First-principles data

MoH2(EtCp)2 adsorbed on Mo(110) precovered with 9.1 O per nm² (1.75 nm² cell) was studied in r2SCAN+rVV10//rev-vdW-DF2 (remark: the same calculation in rev-vdW-DF2 missed its lab check on clean surfaces; an adsorbate's ring lies on the surface, and has nearly left its metal; it may split as it lands), where its shift in adsorption energy vs. the clean surface (positive if weaker) equals 1.27 eV. HCOOH adsorbed on Ru(10-15) precovered with 1.2 chd per nm² (1.69 nm² cell, chd: 1,3-cyclohexadiene) was studied in RPBE//rev-vdW-DF2 (remark: the same calculation in rev-vdW-DF2 missed its lab check on clean surfaces; an adsorbed state may be short-lived; the clean surface's cell may differ in width), where its shift in adsorption energy vs. the clean surface (positive if weaker) equals 0.22 eV. Within rev-vdW-DF2, adsorbed NbCl5 on Si-terminated NbSi2(10-12) carrying 5.2 pre-adsorbed I per nm² (1.53 nm² cell) (remark: this method missed its lab check on clean surfaces; it may split as it lands; the clean surface was searched harder than the layer; it binds differently on the clean surface) is found to have a shift in adsorption energy vs. the clean surface (positive if weaker) of 1.80 eV. Within rev-vdW-DF2, Ni(CH2CHCH2)(CH2CCH2) adsorbed on Ni-terminated δ-Ni2Si(100) (axes b < a < c) precovered with 8.6 SiCl per nm² (1.05 nm² cell) (remark: this method missed its lab check on clean surfaces; the surface itself rearranges; the layer rearranges into a lower form than its reference; an adsorbed state may be short-lived; it binds differently on the clean surface) is found to have a shift in adsorption energy vs. the clean surface (positive if weaker) of 3.39 eV. Within r2SCAN+rVV10//rev-vdW-DF2, Co(acac)3 adsorbed on Si-terminated CoSi2(111) precovered with 16.1 Si per nm² (1.49 nm² cell, acac: acetylacetonate) (remark: the same calculation in rev-vdW-DF2 missed its lab check on clean surfaces; it binds differently on the clean surface) is found to have a shift in adsorption energy vs. the clean surface (positive if weaker) of -1.01 eV. CH2CH2OH on Cp-precovered Rh(111) (1.9 Cp/nm²) (1.57 nm² cell) was studied in r2SCAN+rVV10//rev-vdW-DF2 (remark: the same calculation in rev-vdW-DF2 missed its lab check on clean surfaces; the slab's lower magnetic state isn't used; the clean surface's cell may differ in width), where its shift in adsorption energy vs. the clean surface (positive if weaker) equals 0.16 eV. adsorbed HCOO on Me-amd-precovered (2.5 nm⁻²) Ir(111) (1.61 nm² cell, Me-amd: N,N'-dimethylacetamidinate) was studied in optB88-vdW//rev-vdW-DF2 (remark: the same calculation in rev-vdW-DF2 missed its lab check on clean surfaces; the clean surface's cell may differ in width), where its shift in adsorption energy vs. the clean surface (positive if weaker) equals -0.06 eV. Al(CH3)2 on Al3Sc(111) (Al/Sc termination) precovered by N,N′-dimethylacetamidinate at 2.5 per nm² (2.03 nm² cell, Me-amd: N,N'-dimethylacetamidinate) was studied in RPBE//rev-vdW-DF2 (remark: the same calculation in rev-vdW-DF2 missed its lab check on clean surfaces; the clean surface's cell may differ in width), where its shift in adsorption energy vs. the clean surface (positive if weaker) equals 1.38 eV.